Task: estimate the r2SCAN result for HfMoN₂ (P6̄m2, #187).
Answer: Θ_D (elastic) 517.2 K

Q: What does PBEsol give for ordered In₀.₅Al₀.₅P₀.₅Sb₀.₅ (P3m1, #156)?
A: The Θ_D (elastic) is 263.7 K.

Task: estimate the PBEsol result for NiCu₂Zn (P4/mmm, #123).
Answer: Θ_D (elastic) 417.2 K

Q: What does PBEsol give for ordered Hg₀.₅Zn₀.₅S (P3m1, #156)?
A: The Θ_D (elastic) is 225.3 K.

Q: What does PBEsol give for IrF3 (R-3c)?
A: The Θ_D (elastic) is 267.9 K.

Task: estimate the PBEsol result for BPS₄ (I4̄, #82).
Answer: Θ_D (elastic) 415.4 K

Q: What does PBEsol give for RuIrAlCu (P3m1, #156)?
A: The Θ_D (elastic) is 424.3 K.

Task: estimate the LDA result for MgZn₂Se₃ (I4̄m2, #119).
Answer: Θ_D (elastic) 264.7 K

Task: estimate the r2SCAN result for TaNbC2 (P4/mmm).
Answer: Θ_D (elastic) 635.4 K

Task: estimate the PBEsol result for B₃AlP₄ (P3m1, #156).
Answer: Θ_D (elastic) 776.5 K

Q: What does r²SCAN+SOC give for MoAl₂ (P6/mmm, #191)?
A: The Θ_D (elastic) is 504.0 K.

Task: estimate the PBEsol result for TiAl3-type TaGa₃.
Answer: Θ_D (elastic) 381.6 K

Q: What does PBEsol give for AlPb₃ (Pm3̄m, #221) (remark: doubtful)?
A: The Θ_D (elastic) is 107.5 K.

Task: estimate the PET-OMAD-S (machine-learned potential) result for Ba₃MgS₄ (Pm3̄m, #221).
Answer: Θ_D (elastic) 278.2 K

Q: What does PBEsol give for MgZnO2 (P4/mmm)?
A: The Θ_D (elastic) is 665.0 K.

Q: What does r2SCAN give for NbMo₃ (P4/mmm, #123)?
A: The Θ_D (elastic) is 437.9 K.

Q: What does LDA give for NbIr (P4/mmm, #123)?
A: The Θ_D (elastic) is 373.2 K.

Task: estimate the r2SCAN result for IrRhAg₂ (P3m1, #156).
Answer: Θ_D (elastic) 295.5 K

Q: What does r2SCAN give for TiHfCP (P4/mmm, #123)?
A: The Θ_D (elastic) is 539.5 K.

Task: estimate the PET-OMAD-S (machine-learned potential) result for Al2Ir (P4/mmm).
Answer: Θ_D (elastic) 396.5 K

Q: What does PBEsol give for Sr2SO (P4/mmm)?
A: The Θ_D (elastic) is 374.7 K.

Q: What does r2SCAN give for TiCuAl (I4mm, #107)?
A: The Θ_D (elastic) is 493.9 K.

Q: What does r2SCAN give for TiAgAl₂ (P4/mmm, #123)?
A: The Θ_D (elastic) is 459.2 K.

Q: What does LDA give for NiCuAl₂ (P4/mmm, #123)?
A: The Θ_D (elastic) is 501.9 K.